PBEsol run on LuSc3S4F4 (I4mm), ε_biax = +1.5% in the (110) plane finished: calculated bandgap = 0.54 eV
PBEsol run on KLiO (P4/nmm) (remark: without LO-TO splitting) finished: highest optical phonon frequency at Γ = 551 1/cm
r²SCAN run on BaScSn (P4/nmm) finished: volume per atom = 34.3 Å³/atom
PBEsol+D3(BJ)-ATM+SOC run on Na4Au2PSb (Amm2) finished: E_form = -0.42 eV/atom
PBEsol run on Ga4P3N (R3m) finished: volume per atom = 17.9 Å³/atom
r²SCAN run on FeB-type hafnium monosilicide (Pnma), ε_biax = +0.5% in the (100) plane finished: frequency of the lowest Γ-point optical mode (negative values denote imaginary frequencies) = 108.5 1/cm
LDA run on Zn3STe2 (Imm2) finished: electron band mass = 0.10 m_0
r²SCAN run on Hf2GeC (P4/mmm) finished: density of states within about 0.4 eV of the Fermi energy = 0.159 states/eV per atom
HSE06 run on CsCuGe2 (P42/mmc) finished: density = 2.685 g/cc, mean nearest-neighbour (NN) spacing = 2.696 Å, cell parameter a = 6.664 Å, cell length c = 9.517 Å, mean distance between the Ge site and its first-shell neighbors = 2.147 Å
AM05 run on Ti2N2O (Cmc21) finished: electron band mass = 0.93 m_0
PET-OMat-S (machine-learned potential) run on SrCaSn2S4 (P2/m) finished: volume per atom = 25.7 Å³/atom
PBEsol run on SrMgPt2Ga4 (Amm2) finished: volume per atom = 18.5 Å³/atom
PBE0-1/3 run on Cs3Ga3Sb2AsH3 (R3) finished: volume per atom = 26.9 Å³/atom
PET-MAD-S 1.6 (machine-learned potential) run on Ca2Li3 (P-3m1) finished: modulus of rigidity (Hill average) = 8.63 GPa, VRH Young's modulus = 21.41 GPa, c11 = 21.71 GPa, c12 = 10.13 GPa, c13 = 9.03 GPa, c33 = 23.91 GPa
r²SCAN run on TiRh4Pt (F-43m) finished: density = 12.10 g/cc, mean nearest-neighbour (NN) spacing = 2.649 Å, cell parameter a = 7.110 Å, average of the 6 shortest interatomic distances from the Rh site = 2.514 Å
PET-OMAD-S (machine-learned potential) run on KCdP (P63/mmc) finished: modulus of rigidity (Hill average) = 19.95 GPa, VRH Young's modulus = 49.15 GPa, c11 = 92.43 GPa, c12 = 37.07 GPa, c13 = 8.95 GPa, c33 = 31.17 GPa
PET-OMAD-S (machine-learned potential) run on NiPdIn2 (P4/mmm) finished: K_0 = 129 GPa
CAM-B3LYP+SOC run on Al3GaSb2Bi2 (Fmm2), -2% uniaxial deformation along [010] finished: calculated direct band gap = 2.415 eV, elastic strain energy = 3.454 meV/atom, tension-positive uniaxial stress = -1.832 GPa
HSE06 run on ordered Si0.5Sn0.5 (P63mc), ε_biax = -1% in the (0001) plane finished: volume per atom = 26.7 Å³/atom
PBEsol run on Cd3ZnSeTe3 (Cm) finished: frequency of the lowest Γ-point optical mode (negative values denote imaginary frequencies) = 29.32 1/cm
HSE06 run on Li2GaScO4 (P2/m) finished: E_form = -2.54 eV/atom
LDA run on FeGeN2 (P63/mmc) finished: density of states within about 0.2 eV of the Fermi energy = 0.491 states/eV per atom, DOS spin polarization near E_F = -15.21 %, maximum local spin moment = 1.453 μ_B
PBEsol run on Ba2SrLaO4 (C2/m) finished: volume per atom = 18.4 Å³/atom
r²SCAN+D3(BJ) run on ordered Bi2Te0.5Se2.5 (Cm) finished: volume per atom = 30.1 Å³/atom
M05 run on cubic gallium antimonide, ε_biax = +1.5% in the (110) plane finished: calculated bandgap = 1.15 eV [measured: unstrained GaSb (sphalerite, F-43m): band gap = 0.68 eV (298 K)]
LDA run on RhNiCu6 (P4/mmm) finished: density of states within about 0.2 eV of the Fermi energy = 0.733 states/eV per atom
HSE06 run on LiTaSe2 (P-6m2) finished: calculated direct band gap = 1.956 eV
HSE06+D3(BJ) run on ReSeTe (Pm) finished: density of states within about 0.2 eV of the Fermi energy = 0.187 states/eV per atom, modulus of rigidity (Hill average) = 34.09 GPa, VRH Young's modulus = 86.23 GPa, Poisson's ratio (Hill) = 0.265
r²SCAN run on Ca2GdO3 (P-3m1) (remark: not the ground state) finished: polycrystalline transverse sound velocity = 3.831 km/s, Debye characteristic temperature from elastic data = 524.7 K
LDA run on Ca2LaNbO6 (R3) finished: calculated bandgap = 3.74 eV
PBEsol run on LaAgAu3In (R3m) (remark: doubtful: the cell and its end members may not have kept one structure) finished: energy of mixing ΔE_mix (reference states: LaAg4In and LaAu4In, both in space group F-43m) = -20.10 meV/atom
r²SCAN run on VRh3Ga2 (P4/mmm) (remark: without LO-TO splitting) finished: highest optical phonon frequency at Γ = 295 1/cm